Computed values

transition-state theory on HSE06-D3(BJ)//r2SCAN+rVV10 run on amorphous SiO2 with 4.1 OH per nm², reaction O-H* + HfCl4 → O-HfCl3* + HCl at a full inhibitor layer of butylphosphonic acid (bound by BuPO3H2 + OH* → PC4H10O3* + H2O; 3.4 per nm²), 1.45 nm² cell, gas at 10 Pa (remark: not checked against measurements; an unconfirmed saddle; one patch of a glass that a learned potential made; the slab has a lower form; with estimated vibrations) finished: lg(k/s⁻¹) for the reaction starting from the adsorbed state, 250 °C = -11.7